Relaxed structures from a DFT study of Co(acac)3 adsorbed on Si-terminated CoSi2(111) precovered with 2.0 N(CH3)2 per nm²

They can include metastable forms and reference structures, such as a clean host or a free molecule. Learned potentials proposed many of the starting structures, and made any amorphous part.

A slab (C21Co49H39N3O6Si96), relaxed in rev-vdW-DF2 with the first 72 atoms held:
214
Lattice="13.1029 0 0 -6.5515 11.3475 0 0 0 32.5" pbc="T T F"
Si 4.368 0 6
Si 10.919 0 6
Si 1.092 1.891 6
Si 7.643 1.891 6
Si -2.184 3.783 6
Si 4.368 3.783 6
Si 1.092 5.674 6
Si 7.643 5.674 6
Si -2.184 7.565 6
Si 4.368 7.565 6
Si -5.46 9.456 6
Si 1.092 9.456 6
Co 2.184 0 6.772
Co 8.735 0 6.772
Co -1.092 1.891 6.772
Co 5.46 1.891 6.772
Co 2.184 3.783 6.772
Co 8.735 3.783 6.772
Co -1.092 5.674 6.772
Co 5.459 5.674 6.772
Co -4.368 7.565 6.772
Co 2.184 7.565 6.772
Co -1.092 9.456 6.772
Co 5.459 9.456 6.772
Si 0 0 7.544
Si 6.551 0 7.544
Si 3.276 1.891 7.544
Si 9.827 1.891 7.544
Si 0 3.783 7.544
Si 6.551 3.783 7.544
Si -3.276 5.674 7.544
Si 3.276 5.674 7.544
Si 0 7.565 7.544
Si 6.551 7.565 7.544
Si -3.276 9.456 7.544
Si 3.276 9.456 7.544
Si 2.184 0 9.088
Si 8.735 0 9.088
Si -1.092 1.891 9.088
Si 5.46 1.891 9.088
Si 2.184 3.783 9.088
Si 8.735 3.783 9.088
Si -1.092 5.674 9.088
Si 5.459 5.674 9.088
Si -4.368 7.565 9.088
Si 2.184 7.565 9.088
Si -1.092 9.456 9.088
Si 5.459 9.456 9.088
Co 0 0 9.861
Co 6.551 0 9.861
Co 3.276 1.891 9.861
Co 9.827 1.891 9.861
Co 0 3.783 9.861
Co 6.551 3.783 9.861
Co -3.276 5.674 9.861
Co 3.276 5.674 9.861
Co 0 7.565 9.861
Co 6.551 7.565 9.861
Co -3.276 9.456 9.861
Co 3.276 9.456 9.861
Si 4.368 0 10.633
Si 10.919 0 10.633
Si 1.092 1.891 10.633
Si 7.643 1.891 10.633
Si -2.184 3.783 10.633
Si 4.368 3.783 10.633
Si 1.092 5.674 10.633
Si 7.643 5.674 10.633
Si -2.184 7.565 10.633
Si 4.368 7.565 10.633
Si -5.46 9.456 10.633
Si 1.092 9.456 10.633
Si 0.008 0.001 12.176
Si 6.553 0.003 12.196
Si 3.275 1.885 12.177
Si 9.825 1.899 12.176
Si 0.002 3.785 12.196
Si 6.56 3.785 12.175
Si 3.275 5.682 12.176
Si 9.826 5.667 12.177
Si 0.008 7.566 12.176
Si 6.554 7.567 12.196
Si 3.274 9.45 12.177
Si -3.278 9.465 12.177
Co 10.921 -0.001 12.902
Co 1.106 1.872 12.949
Co 4.371 3.782 12.903
Co 7.658 5.655 12.95
Co -2.182 7.564 12.902
Co 1.105 9.437 12.949
Co 4.348 0.005 12.966
Co 7.653 1.916 12.965
Co 10.898 3.786 12.966
Co 1.103 5.697 12.965
Co 4.348 7.569 12.966
Co -5.449 9.48 12.966
Si 8.736 0.002 13.68
Si -1.091 1.891 13.678
Si 5.463 1.889 13.696
Si 2.187 3.785 13.68
Si -1.088 5.672 13.691
Si 5.462 5.674 13.68
Si -4.366 7.567 13.684
Si -1.091 9.456 13.681
Si 5.463 9.455 13.695
Si 2.184 0.005 13.807
Si 8.734 3.787 13.808
Si 2.184 7.57 13.807
Si 4.382 3.764 15.176
Si -2.172 7.546 15.175
Si 4.379 11.327 15.175
Si 1.115 1.857 15.266
Si 7.665 1.923 15.277
Si 10.88 3.778 15.28
Si 7.669 5.639 15.268
Si 1.117 5.706 15.277
Si 4.332 7.562 15.278
Si 1.112 9.419 15.267
Si -5.434 9.488 15.279
Si -2.221 11.342 15.28
Co 8.74 0.012 15.968
Co 5.462 1.886 15.991
Co 11.996 1.89 15.966
Co 2.193 3.797 15.969
Co -1.088 5.667 15.981
Co 5.449 5.674 15.967
Co -4.358 7.579 15.975
Co -1.109 9.453 15.97
Co 5.463 9.451 15.989
Co 2.18 0.013 16.273
Co 8.727 3.795 16.278
Co 2.18 7.579 16.275
Si 0.01 3.766 16.58
Si 6.562 7.55 16.584
Si 0.008 11.331 16.582
Si 13.004 0.034 16.671
Si 9.888 1.782 16.732
Si 3.299 1.997 16.679
Si 6.452 3.815 16.679
Si 3.344 5.568 16.734
Si -3.245 5.776 16.681
Si -0.101 7.591 16.675
Si 3.3 9.562 16.678
Si -3.212 9.346 16.752
N 9.288 2.814 18.101
N 2.751 6.608 18.098
N -3.82 10.402 18.105
H 4.585 0.059 18.398
H 7.476 1.73 18.379
H -1.971 3.841 18.37
H 0.949 5.507 18.37
H 4.588 7.647 18.379
H 7.474 9.314 18.382
C 8.216 2.291 18.963
C 10.281 3.48 18.96
C 1.67 6.092 18.953
C 3.736 7.278 18.961
C -4.91 9.906 18.961
C -2.837 11.068 18.975
H 0.099 9.392 19.134
H 8.187 6.556 19.177
H 1.136 6.924 19.432
H -5.44 10.763 19.413
H 3.246 0.597 19.456
H 7.709 3.129 19.47
H 0.238 3.404 19.489
H 9.83 4.338 19.481
H 3.256 8.13 19.473
H 8.646 1.618 19.729
H 10.653 2.765 19.716
H 2.092 5.448 19.743
H 4.107 6.57 19.725
H -4.493 9.28 19.768
H -2.497 10.363 19.755
C 0.453 9.669 20.138
H 1.518 9.935 20.094
C 7.865 6.452 20.227
H 7.647 5.386 20.396
H 6.943 7.029 20.379
H -0.11 10.565 20.45
C 0.347 3.162 20.557
H 0.151 2.092 20.706
H 1.395 3.369 20.83
O -0.889 7.896 20.914
O -3.008 6.321 20.959
O -0.597 5.26 21.078
C 0.189 8.555 21.119
C 8.968 6.893 21.155
C -0.565 4.021 21.398
Co -1.521 6.562 22.103
C -4.395 7.868 22.131
C 1.104 8.323 22.158
H 7.703 8.285 22.173
H 1.998 8.945 22.187
C -1.287 3.428 22.446
H -1.181 2.353 22.585
C -3.446 8.362 23.036
O -2.238 7.96 23.146
C 0.951 7.35 23.153
C -2.142 4.117 23.314
O -2.357 5.376 23.306
O -0.046 6.56 23.278
H -3.194 10.354 23.776
H -4.875 9.752 23.898
C -3.818 9.473 23.986
H 2.419 6.143 24.14
H 2.844 7.881 24.077
H 9.118 3.528 24.231
C 2.021 7.167 24.2
H 10.407 2.29 24.35
C 10.196 3.365 24.375
H -3.604 9.162 25.018
H 1.579 7.285 25.2
H 10.456 3.766 25.365

A slab (C21Co49H39N3O6Si96), relaxed in rev-vdW-DF2 with the first 72 atoms held:
214
Lattice="13.1029 0 0 -6.5515 11.3475 0 0 0 32.5" pbc="T T F"
Si 4.368 0 6
Si 10.919 0 6
Si 1.092 1.891 6
Si 7.643 1.891 6
Si -2.184 3.783 6
Si 4.368 3.783 6
Si 1.092 5.674 6
Si 7.643 5.674 6
Si -2.184 7.565 6
Si 4.368 7.565 6
Si -5.46 9.456 6
Si 1.092 9.456 6
Co 2.184 0 6.772
Co 8.735 0 6.772
Co -1.092 1.891 6.772
Co 5.46 1.891 6.772
Co 2.184 3.783 6.772
Co 8.735 3.783 6.772
Co -1.092 5.674 6.772
Co 5.459 5.674 6.772
Co -4.368 7.565 6.772
Co 2.184 7.565 6.772
Co -1.092 9.456 6.772
Co 5.459 9.456 6.772
Si 0 0 7.544
Si 6.551 0 7.544
Si 3.276 1.891 7.544
Si 9.827 1.891 7.544
Si 0 3.783 7.544
Si 6.551 3.783 7.544
Si -3.276 5.674 7.544
Si 3.276 5.674 7.544
Si 0 7.565 7.544
Si 6.551 7.565 7.544
Si -3.276 9.456 7.544
Si 3.276 9.456 7.544
Si 2.184 0 9.088
Si 8.735 0 9.088
Si -1.092 1.891 9.088
Si 5.46 1.891 9.088
Si 2.184 3.783 9.088
Si 8.735 3.783 9.088
Si -1.092 5.674 9.088
Si 5.459 5.674 9.088
Si -4.368 7.565 9.088
Si 2.184 7.565 9.088
Si -1.092 9.456 9.088
Si 5.459 9.456 9.088
Co 0 0 9.861
Co 6.551 0 9.861
Co 3.276 1.891 9.861
Co 9.827 1.891 9.861
Co 0 3.783 9.861
Co 6.551 3.783 9.861
Co -3.276 5.674 9.861
Co 3.276 5.674 9.861
Co 0 7.565 9.861
Co 6.551 7.565 9.861
Co -3.276 9.456 9.861
Co 3.276 9.456 9.861
Si 4.368 0 10.633
Si 10.919 0 10.633
Si 1.092 1.891 10.633
Si 7.643 1.891 10.633
Si -2.184 3.783 10.633
Si 4.368 3.783 10.633
Si 1.092 5.674 10.633
Si 7.643 5.674 10.633
Si -2.184 7.565 10.633
Si 4.368 7.565 10.633
Si -5.46 9.456 10.633
Si 1.092 9.456 10.633
Si 13.079 0.004 12.181
Si 3.289 1.867 12.181
Si 9.833 1.9 12.176
Si 0.018 3.806 12.181
Si 6.572 3.764 12.181
Si -3.265 5.702 12.182
Si 3.281 5.669 12.177
Si 0.016 7.593 12.188
Si 6.525 7.56 12.182
Si -3.281 9.457 12.177
Si 3.249 9.457 12.191
Si 0.017 11.325 12.191
Co 1.094 1.894 12.906
Co -2.174 3.802 12.914
Co 4.38 3.77 12.912
Co 7.647 5.676 12.911
Co 7.628 9.455 12.912
Co 10.887 0.005 12.955
Co 7.666 1.866 12.958
Co 1.112 5.706 12.955
Co -2.167 7.598 12.958
Co 4.335 7.563 12.958
Co 1.094 9.458 13.043
Co -2.166 11.317 12.955
Si -1.089 1.903 13.679
Si 5.473 1.874 13.682
Si 2.194 3.78 13.677
Si 8.745 3.791 13.688
Si -1.079 5.696 13.688
Si 5.464 5.666 13.685
Si 8.73 7.57 13.688
Si 5.44 9.458 13.683
Si -4.375 11.344 13.676
Si 8.738 0.002 13.817
Si 2.185 7.567 13.818
Si -1.09 9.457 13.819
Si 1.092 1.893 15.209
Si 4.397 3.739 15.198
Si -2.158 3.827 15.201
Si 7.648 5.672 15.215
Si 7.595 9.454 15.199
Si 10.907 0.037 15.261
Si 7.686 1.896 15.265
Si 1.131 5.668 15.261
Si 4.354 7.527 15.265
Si -2.207 7.595 15.265
Si -2.207 11.315 15.262
Si 1.093 9.455 15.358
Co -1.099 1.908 15.976
Co 5.472 1.869 15.968
Co 2.205 3.78 15.973
Co 8.755 3.782 15.99
Co -1.079 5.691 15.976
Co 5.457 5.656 15.986
Co -4.376 7.578 15.99
Co 5.438 9.457 15.97
Co -4.378 11.333 15.971
Co 8.744 0.005 16.266
Co 2.187 7.553 16.263
Co -1.102 9.457 16.264
Si 0.016 0.016 16.627
Si 6.53 0.043 16.634
Si 3.261 1.893 16.624
Si 0.009 3.766 16.632
Si 6.554 3.795 16.636
Si 9.818 5.667 16.642
Si -0.025 7.522 16.637
Si 6.564 7.557 16.633
Si 3.327 9.454 16.633
Si 9.906 2.019 16.762
Si 3.353 5.544 16.754
Si -3.427 9.461 16.76
N 9.316 0.967 18.127
N 2.745 6.575 18.126
N -2.227 9.473 18.13
H 4.313 0.24 18.398
H 7.493 2.027 18.405
H 0.925 5.502 18.402
H -2.238 7.364 18.408
H 4.577 7.625 18.401
H 4.606 11.282 18.394
H 4.028 3.533 18.909
C 10.311 0.301 18.987
C 8.231 1.462 18.988
H -1.824 3.577 18.961
C 1.675 6.045 18.989
C 3.718 7.269 18.983
C -2.115 8.286 18.99
H 6.393 9.618 18.998
C -2.141 10.668 18.988
H 7.727 0.609 19.474
H 1.179 6.88 19.514
H 3.231 8.133 19.469
H -1.122 8.274 19.474
H -5.029 9.428 19.502
H -1.165 10.678 19.505
H 3.287 10.793 19.501
H 10.701 1.004 19.743
H 5.508 2.882 19.685
H -1.944 5.189 19.739
H 2.093 5.349 19.738
H -2.946 10.661 19.745
H 8.643 2.124 19.772
H 4.086 6.583 19.768
H -2.891 8.312 19.777
C 4.529 3.343 19.869
C -1.881 4.108 19.922
C 7.044 9.476 19.881
H 10.294 3.797 20.433
H 4.701 4.314 20.366
H 6.772 8.522 20.353
O 2.403 2.59 20.548
O 1.08 0.296 20.594
O -0.234 2.575 20.608
C 3.661 2.487 20.754
C -0.701 3.75 20.788
C 6.882 10.634 20.829
C 4.268 1.686 21.735
Co 1.114 1.828 21.703
C -0.23 4.686 21.724
H -0.701 5.668 21.733
H 5.357 1.667 21.764
H 5.35 9.622 21.925
C 5.928 10.543 21.857
C 3.574 0.93 22.688
C 0.779 4.435 22.662
C 12.225 0.199 22.799
O 2.304 0.882 22.821
O 1.398 3.327 22.816
O -0.263 1.317 22.886
H 2.275 5.777 23.398
H 5.419 0.169 23.544
H 0.613 6.434 23.496
C 1.222 5.529 23.602
H -2.514 10.376 23.556
C 4.335 0.081 23.676
H 10.359 0.768 23.681
C 11.14 0.007 23.831
H 4.136 10.358 23.771
H 1.17 5.168 24.639
H 4.065 0.379 24.7
H 11.557 0.164 24.836

A slab (C21Co49H39N3O6Si96), relaxed in rev-vdW-DF2 with the first 72 atoms held:
214
Lattice="13.1029 0 0 -6.5515 11.3475 0 0 0 32.5" pbc="T T F"
Si 4.368 0 6
Si 10.919 0 6
Si 1.092 1.891 6
Si 7.643 1.891 6
Si -2.184 3.783 6
Si 4.368 3.783 6
Si 1.092 5.674 6
Si 7.643 5.674 6
Si -2.184 7.565 6
Si 4.368 7.565 6
Si -5.46 9.456 6
Si 1.092 9.456 6
Co 2.184 0 6.772
Co 8.735 0 6.772
Co -1.092 1.891 6.772
Co 5.46 1.891 6.772
Co 2.184 3.783 6.772
Co 8.735 3.783 6.772
Co -1.092 5.674 6.772
Co 5.459 5.674 6.772
Co -4.368 7.565 6.772
Co 2.184 7.565 6.772
Co -1.092 9.456 6.772
Co 5.459 9.456 6.772
Si 0 0 7.544
Si 6.551 0 7.544
Si 3.276 1.891 7.544
Si 9.827 1.891 7.544
Si 0 3.783 7.544
Si 6.551 3.783 7.544
Si -3.276 5.674 7.544
Si 3.276 5.674 7.544
Si 0 7.565 7.544
Si 6.551 7.565 7.544
Si -3.276 9.456 7.544
Si 3.276 9.456 7.544
Si 2.184 0 9.088
Si 8.735 0 9.088
Si -1.092 1.891 9.088
Si 5.46 1.891 9.088
Si 2.184 3.783 9.088
Si 8.735 3.783 9.088
Si -1.092 5.674 9.088
Si 5.459 5.674 9.088
Si -4.368 7.565 9.088
Si 2.184 7.565 9.088
Si -1.092 9.456 9.088
Si 5.459 9.456 9.088
Co 0 0 9.861
Co 6.551 0 9.861
Co 3.276 1.891 9.861
Co 9.827 1.891 9.861
Co 0 3.783 9.861
Co 6.551 3.783 9.861
Co -3.276 5.674 9.861
Co 3.276 5.674 9.861
Co 0 7.565 9.861
Co 6.551 7.565 9.861
Co -3.276 9.456 9.861
Co 3.276 9.456 9.861
Si 4.368 0 10.633
Si 10.919 0 10.633
Si 1.092 1.891 10.633
Si 7.643 1.891 10.633
Si -2.184 3.783 10.633
Si 4.368 3.783 10.633
Si 1.092 5.674 10.633
Si 7.643 5.674 10.633
Si -2.184 7.565 10.633
Si 4.368 7.565 10.633
Si -5.46 9.456 10.633
Si 1.092 9.456 10.633
Si 0.009 0.002 12.176
Si 6.553 0.001 12.195
Si 3.274 1.885 12.178
Si 9.825 1.9 12.177
Si 0.001 3.785 12.196
Si 6.559 3.784 12.176
Si 3.273 5.683 12.177
Si 9.825 5.667 12.178
Si 0.009 7.567 12.176
Si 6.553 7.567 12.195
Si -3.277 9.463 12.176
Si 3.274 9.45 12.178
Co 10.921 0 12.903
Co 1.105 1.873 12.95
Co 4.368 3.783 12.903
Co 7.655 5.655 12.949
Co -2.182 7.563 12.904
Co 1.106 9.438 12.949
Co 4.348 0.003 12.964
Co 7.652 1.913 12.962
Co 10.899 3.787 12.966
Co 1.101 5.697 12.965
Co 4.349 7.569 12.964
Co -5.449 9.478 12.963
Si 8.737 0.003 13.684
Si -1.092 1.892 13.683
Si 5.462 1.89 13.692
Si 2.184 3.786 13.684
Si -1.088 5.671 13.696
Si 5.46 5.675 13.684
Si -4.366 7.566 13.683
Si -1.091 9.456 13.681
Si 5.463 9.456 13.693
Si 2.183 0.004 13.804
Si 8.733 3.786 13.805
Si 2.184 7.57 13.806
Si 4.378 3.766 15.176
Si -2.171 7.543 15.176
Si 4.378 11.331 15.176
Si 1.11 1.862 15.265
Si 7.663 1.919 15.273
Si 10.882 3.777 15.281
Si 7.661 5.639 15.265
Si 1.114 5.704 15.279
Si 4.334 7.562 15.277
Si 1.114 9.424 15.265
Si -5.435 9.482 15.274
Si -2.217 11.339 15.274
Co 8.743 0.016 15.976
Co 5.46 1.884 15.984
Co 11.994 1.892 15.975
Co 2.19 3.799 15.976
Co -1.088 5.665 15.991
Co 5.441 5.674 15.976
Co -4.36 7.575 15.974
Co -1.106 9.453 15.971
Co 5.464 9.452 15.986
Co 2.181 0.009 16.263
Co 8.722 3.79 16.264
Co 2.183 7.58 16.265
Si 0.011 3.764 16.61
Si 6.562 7.55 16.596
Si 0.01 11.33 16.592
Si 13.014 0.032 16.656
Si 9.888 1.788 16.748
Si 3.295 1.987 16.658
Si 6.449 3.813 16.671
Si 3.335 5.571 16.748
Si -3.253 5.771 16.669
Si -0.095 7.595 16.669
Si -3.213 9.345 16.738
Si 3.302 9.561 16.673
N 9.264 2.833 18.102
N 2.739 6.627 18.103
N -3.806 10.39 18.1
H 4.578 0.094 18.366
H 7.456 1.742 18.377
H -1.991 3.854 18.401
H 0.917 5.561 18.385
H 4.587 7.65 18.383
H 7.454 9.362 18.392
C 8.181 2.324 18.958
C 10.221 3.549 18.962
C 1.643 6.147 18.962
C 3.718 7.313 18.961
C -4.888 9.9 18.97
C -2.819 11.067 18.955
H 11.606 0.446 19.148
H 3.662 3.465 19.148
H 7.66 3.174 19.432
H 9.732 4.446 19.376
H 1.132 7.017 19.409
H 3.241 8.19 19.432
H 3.245 0.561 19.472
H -1.394 6.193 19.509
H -5.355 10.76 19.479
H -4.475 9.213 19.733
H -2.434 10.362 19.716
H 8.602 1.68 19.752
H 10.542 2.909 19.799
H 2.034 5.505 19.769
H 4.065 6.628 19.757
H 4.935 2.643 20.108
C 11.411 0.069 20.165
C 4.074 3.321 20.16
H 3.813 11.092 20.242
H 5.508 10.538 20.313
H 4.426 4.303 20.518
C -1.498 6.452 20.575
H -1.312 7.525 20.707
O 1.854 3.356 20.935
H -2.541 6.238 20.862
O -0.256 1.755 20.963
C 3.002 2.813 21.09
O -0.562 4.365 21.135
C 11.753 1.129 21.181
C -0.57 5.613 21.417
H 4.326 1.424 22.033
C 3.314 1.826 22.038
Co 0.418 3.085 22.132
H 9.973 0.751 22.304
C 10.879 1.353 22.257
C 0.193 6.226 22.424
H 0.102 7.305 22.538
C 2.408 1.308 22.973
O 1.201 1.695 23.137
C 11.09 2.295 23.273
O 1.282 4.291 23.297
C 1.069 5.551 23.284
O -1.002 3.069 23.373
H -4.349 10.655 23.705
H -2.667 11.266 23.75
C 2.832 0.19 23.892
H 2.936 6.147 24.149
H 9.222 1.778 24.253
C 1.862 6.322 24.31
H 1.659 7.398 24.263
C 10.072 2.458 24.374
H 9.71 3.496 24.385
H 2.668 0.491 24.937
H 10.553 2.272 25.346
H 1.62 5.947 25.315

A slab (C21Co49H39N3O6Si96), relaxed in rev-vdW-DF2 with the first 72 atoms held:
214
Lattice="13.1029 0 0 -6.5515 11.3475 0 0 0 32.5" pbc="T T F"
Si 4.368 0 6
Si 10.919 0 6
Si 1.092 1.891 6
Si 7.643 1.891 6
Si -2.184 3.783 6
Si 4.368 3.783 6
Si 1.092 5.674 6
Si 7.643 5.674 6
Si -2.184 7.565 6
Si 4.368 7.565 6
Si -5.46 9.456 6
Si 1.092 9.456 6
Co 2.184 0 6.772
Co 8.735 0 6.772
Co -1.092 1.891 6.772
Co 5.46 1.891 6.772
Co 2.184 3.783 6.772
Co 8.735 3.783 6.772
Co -1.092 5.674 6.772
Co 5.459 5.674 6.772
Co -4.368 7.565 6.772
Co 2.184 7.565 6.772
Co -1.092 9.456 6.772
Co 5.459 9.456 6.772
Si 0 0 7.544
Si 6.551 0 7.544
Si 3.276 1.891 7.544
Si 9.827 1.891 7.544
Si 0 3.783 7.544
Si 6.551 3.783 7.544
Si -3.276 5.674 7.544
Si 3.276 5.674 7.544
Si 0 7.565 7.544
Si 6.551 7.565 7.544
Si -3.276 9.456 7.544
Si 3.276 9.456 7.544
Si 2.184 0 9.088
Si 8.735 0 9.088
Si -1.092 1.891 9.088
Si 5.46 1.891 9.088
Si 2.184 3.783 9.088
Si 8.735 3.783 9.088
Si -1.092 5.674 9.088
Si 5.459 5.674 9.088
Si -4.368 7.565 9.088
Si 2.184 7.565 9.088
Si -1.092 9.456 9.088
Si 5.459 9.456 9.088
Co 0 0 9.861
Co 6.551 0 9.861
Co 3.276 1.891 9.861
Co 9.827 1.891 9.861
Co 0 3.783 9.861
Co 6.551 3.783 9.861
Co -3.276 5.674 9.861
Co 3.276 5.674 9.861
Co 0 7.565 9.861
Co 6.551 7.565 9.861
Co -3.276 9.456 9.861
Co 3.276 9.456 9.861
Si 4.368 0 10.633
Si 10.919 0 10.633
Si 1.092 1.891 10.633
Si 7.643 1.891 10.633
Si -2.184 3.783 10.633
Si 4.368 3.783 10.633
Si 1.092 5.674 10.633
Si 7.643 5.674 10.633
Si -2.184 7.565 10.633
Si 4.368 7.565 10.633
Si -5.46 9.456 10.633
Si 1.092 9.456 10.633
Si 0.005 0.006 12.187
Si 3.282 1.918 12.186
Si 9.848 1.875 12.179
Si -0.002 3.79 12.179
Si 6.54 3.78 12.176
Si 3.295 5.7 12.189
Si 9.811 5.653 12.188
Si -0.005 7.565 12.178
Si 6.546 7.558 12.178
Si 3.304 9.448 12.196
Si -3.291 9.451 12.181
Si 0.001 11.339 12.166
Co 4.367 0 12.916
Co 1.096 1.908 12.932
Co 7.649 1.887 12.914
Co 1.101 5.685 12.92
Co -2.194 7.554 12.917
Co 1.1 9.449 12.925
Co 7.619 9.448 12.946
Co 4.366 3.816 12.97
Co 10.925 3.769 12.958
Co 7.61 5.664 12.953
Co 4.401 7.566 13.009
Co 4.394 11.337 12.98
Si 2.187 0.006 13.66
Si -1.08 1.897 13.746
Si 5.459 1.893 13.658
Si 2.176 3.804 13.719
Si 8.736 3.768 13.672
Si -1.089 5.668 13.686
Si 8.729 7.547 13.677
Si 2.191 7.572 13.7
Si -1.093 9.455 13.67
Si 2.183 11.342 13.654
Si 5.46 5.672 13.821
Si 5.462 9.461 13.808
Si 1.109 1.933 15.234
Si 7.628 1.864 15.217
Si 1.095 5.713 15.22
Si -2.176 7.557 15.22
Si 7.669 9.405 15.235
Si 1.072 9.492 15.248
Si -2.142 11.339 15.241
Si 10.929 0.035 15.296
Si -2.144 3.746 15.298
Si 4.361 3.808 15.285
Si 7.634 5.617 15.257
Si 4.424 7.547 15.33
Co 8.744 0.033 15.926
Co 5.441 1.904 15.931
Co -4.344 11.328 15.938
Co 2.133 3.801 16.04
Co 8.731 3.763 15.95
Co -1.064 5.682 15.978
Co 8.736 7.528 15.971
Co 2.206 7.596 15.99
Co -1.087 9.441 15.955
Co -1.02 1.888 16.136
Co 5.467 5.662 16.247
Co 5.482 9.491 16.213
Si 0.087 0.01 16.466
Si 3.258 1.885 16.605
Si -3.241 5.649 16.6
Si -3.25 9.441 16.619
Si 3.214 9.512 16.6
Si 6.607 3.654 16.713
Si 3.177 5.687 16.667
Si 6.62 7.544 16.714
Si 0.012 7.566 16.678
Si 6.572 0.063 16.794
Si 9.774 1.936 16.757
Si -0.03 3.866 16.875
N 6.061 4.662 18.122
N 6.074 8.524 18.143
C -1.021 1.978 18.214
H 4.215 3.641 18.41
H 7.918 5.677 18.362
H 4.227 7.513 18.368
O -0.607 3.364 18.476
H -5.194 9.563 18.469
H 10.427 0.656 18.594
C 10.624 1.747 18.565
N -0.026 11.31 18.566
H 6.094 11.332 18.712
H 4.683 0.954 18.786
H 0.906 1.144 18.873
H -3.409 7.551 18.915
H 1.853 10.402 18.863
C -0.174 1.004 19.021
C 4.988 4.157 18.993
C 7.106 5.258 18.97
C 4.935 8.103 18.962
C 7.108 9.069 19.036
H 0.474 9.286 19.005
C 0.811 10.318 19.216
C 5.27 0.161 19.273
H 2.225 7.513 19.271
H -1.908 10.591 19.294
H 8.073 1.652 19.447
H 4.415 8.99 19.366
H 4.515 4.996 19.531
H 7.542 4.494 19.639
H 6.672 6.053 19.596
H 7.545 8.254 19.636
H 5.405 3.45 19.735
O -2.017 5.431 19.709
H 6.661 9.792 19.735
C 10.114 2.294 19.818
H 5.274 7.491 19.82
O 0.721 5.247 20.049
C -1.815 6.659 20.013
C -3.034 7.525 19.954
H -0.394 1.075 20.099
C 0.63 6.512 20.245
H 5.472 0.463 20.32
C 8.755 1.863 20.288
Co -0.769 4.129 20.275
C -0.574 7.218 20.346
C 1.945 7.232 20.302
H -2.831 8.553 20.281
H 0.795 10.471 20.311
O 10.743 3.075 20.576
H -3.82 7.077 20.582
H -0.538 8.278 20.58
H 2.721 6.566 20.704
H 8.862 0.926 20.861
O 0.527 2.888 20.863
H 1.879 8.149 20.904
H 8.334 2.623 20.958
H 3.106 2.382 21.264
H 2.088 1.042 21.806
C 2.382 2.077 22.036
C 1.178 2.982 21.957
O -1.063 4.832 22.019
H 2.864 2.111 23.021
C 0.847 3.826 23.026
C -0.279 4.662 23.013
H 1.461 3.795 23.923
H -0.675 6.525 23.985
C -0.653 5.455 24.239
H -1.669 5.176 24.558
H 0.045 5.288 25.068
